DFT results

compound & case & method & remark & nearest Rh neighbor distance of the W solute [angstrom] & Bader partial charge of the W impurity atom [e] & local magnetic moment of the W solute from Hirshfeld analysis [μB] & Voronoi atomic volume of segregated W [Å^3] \\
\hline
W at the Rh/TaN coincidence phase boundary, (111) plane of Rh against the N-terminated (0001) plane of WC-type TaN & most favorable segregation site, 1 solute per 1.00 nm², supercell with 16:13 surface cells, rotation angle 13.9°, in-plane strains in TaN of 1.5% and 1.5% & DFT-r2SCAN & an idealized interface, with no sites tried inside the TaN & 2.64 & 1.22 & 0.00 & 13.4 \\